| crystal | space group | case | functional | remark | result |
|---|---|---|---|---|---|
| orthorhombic WCoFe6 | Fmmm, no. 69 | - | PET-OMat-S (machine-learned potential) | - | lowest optical phonon at the zone centre (negative if imaginary) 88.80 cm⁻¹ |
| YRhH6 | R-3m | - | SevenNet-0 (machine-learned potential) | - | lowest optical phonon at the zone centre (negative if imaginary) -80.33 cm⁻¹ |
| cubic HfTa | Pm-3m, no. 221 | -2.25% biaxial strain in the (001) plane | HSEsol | - | lowest optical phonon at the zone centre (negative if imaginary) 131.5 cm⁻¹ |
| cubic Ru2CoSi | F-43m, no. 216 | - | MACE-MPA-0 (machine-learned potential) | - | lowest optical phonon at the zone centre (negative if imaginary) 109.3 cm⁻¹ |
| triclinic C14H14N4O4 | P-1, no. 2 | at 4 GPa | r2SCAN+D3(BJ) | - | lowest optical phonon at the zone centre (negative if imaginary) 100.9 cm⁻¹ |
| rhombohedral Y2MnZrS6 | R3, no. 146 | - | PET-OMat-S (machine-learned potential) | - | lowest optical phonon at the zone centre (negative if imaginary) 84.74 cm⁻¹ |
| trigonal LaYCu2Si2 | P-3m1, no. 164 | - | SevenNet-0 (machine-learned potential) | - | lowest optical phonon at the zone centre (negative if imaginary) 78.27 cm⁻¹ |
| Mg3Ni2In2 | R-3m | - | MACE-MPA-0 (machine-learned potential) | - | lowest optical phonon at the zone centre (negative if imaginary) 71.64 cm⁻¹ |
| tetragonal lead ferrotantalate | P4/mmm, no. 123 | - | SevenNet-0 (machine-learned potential) | not the ground state | lowest optical phonon at the zone centre (negative if imaginary) -103.4 cm⁻¹ |
| tetragonal ScIrCoB2 | I-4m2, no. 119 | - | GGA-PBEsol | - | lowest optical phonon at the zone centre (negative if imaginary) 187.6 cm⁻¹ |
| trigonal LaAu2PdGa2 | P-3m1, no. 164 | - | PET-OMat-S (machine-learned potential) | - | lowest optical phonon at the zone centre (negative if imaginary) 51.69 cm⁻¹ |
| rhombohedral AsSb2Te4 | R-3m, no. 166 | - | rVV10 | - | lowest optical phonon at the zone centre (negative if imaginary) 39.30 cm⁻¹ |
| orthorhombic Ga7P3AsSb3 | Imm2, no. 44 | - | PET-OMAD-S (machine-learned potential) | - | lowest optical phonon at the zone centre (negative if imaginary) -60.04 cm⁻¹ |
| cubic LiHfRhGe | F-43m, no. 216 | - | HSE | - | lowest optical phonon at the zone centre (negative if imaginary) 174.8 cm⁻¹ |
| orthorhombic La4RuAg3 | Pmm2, no. 25 | - | GGA-PBEsol | - | lowest optical phonon at the zone centre (negative if imaginary) 27.88 cm⁻¹ |
| rhombohedral MnFe3Ni3 | R3m, no. 160 | - | SevenNet-0 (machine-learned potential) | - | lowest optical phonon at the zone centre (negative if imaginary) 25.56 cm⁻¹ |
| rhombohedral Cu3Se2 | R32, no. 155 | - | HSEsol | - | lowest optical phonon at the zone centre (negative if imaginary) 107.5 cm⁻¹ |
| hexagonal Nb6Sn2As | P-62m, no. 189 | - | GGA-PBEsol | - | lowest optical phonon at the zone centre (negative if imaginary) 71.87 cm⁻¹ |
| monoclinic Zn2HgO3 | C2/m, no. 12 | - | MACE-MPA-0 (machine-learned potential) | - | lowest optical phonon at the zone centre (negative if imaginary) -188.4 cm⁻¹ |
| rhombohedral K3AuS2 | R32, no. 155 | - | GGA-PBEsol | - | lowest optical phonon at the zone centre (negative if imaginary) -28.53 cm⁻¹; mean electronic relative permittivity 3.085; long-wavelength refractive index (mean over directions) 1.756 |
| monoclinic C8H8Br4 | P2_1/c, no. 14 | at 1.5 GPa | HSE06+D3(BJ) | - | lowest optical phonon at the zone centre (negative if imaginary) 34.61 cm⁻¹ |
| cubic LiTaOsSn | F-43m, no. 216 | - | r²SCAN | - | lowest optical phonon at the zone centre (negative if imaginary) 149.4 cm⁻¹ |
| monoclinic ordered Al2Te0.5Se2.5 | C2, no. 5 | - | MACE-MPA-0 (machine-learned potential) | - | lowest optical phonon at the zone centre (negative if imaginary) 75.20 cm⁻¹ |
| cubic LiTiCoSn | F-43m, no. 216 | - | DFT-LDA | - | lowest optical phonon at the zone centre (negative if imaginary) 215.3 cm⁻¹ |
| tetragonal La5As4Bi | I4/mmm, no. 139 | - | GGA-PBEsol | - | lowest optical phonon at the zone centre (negative if imaginary) 35.73 cm⁻¹; reflectance at 589 nm 34.98 %; refractive index at 589 nm 3.134; extinction coefficient at 589 nm 1.481; refractive index at 193 nm 1.319; extinction coefficient at 193 nm 2.272 |
| monoclinic SnPb5SeTe5 | Cm, no. 8 | - | PET-OMAD-S (machine-learned potential) | - | lowest optical phonon at the zone centre (negative if imaginary) 29.55 cm⁻¹ |
| tetragonal SrAg4Ge3 | P4/mmm, no. 123 | - | GGA-PBEsol | - | lowest optical phonon at the zone centre (negative if imaginary) 46.63 cm⁻¹ |
| tetragonal ScZnBi | I4/mmm, no. 139 | - | PET-MAD-S 1.6 (machine-learned potential) | - | lowest optical phonon at the zone centre (negative if imaginary) 65.65 cm⁻¹ |
| orthorhombic Nb3Co4Ge4 | Immm, no. 71 | - | SevenNet-l3i5 (machine-learned potential) | - | lowest optical phonon at the zone centre (negative if imaginary) 62.12 cm⁻¹ |
| orthorhombic Zr2BP | Cmcm, no. 63 | - | GGA-PBEsol | - | lowest optical phonon at the zone centre (negative if imaginary) 68.19 cm⁻¹ |
| CeZnCd | P-62m | - | MACE-MPA-0 (machine-learned potential) | - | lowest optical phonon at the zone centre (negative if imaginary) 64.46 cm⁻¹ |
| tetragonal GdMnRuSi2 | I-4m2, no. 119 | - | PET-OMat-S (machine-learned potential) | - | lowest optical phonon at the zone centre (negative if imaginary) 130.4 cm⁻¹ |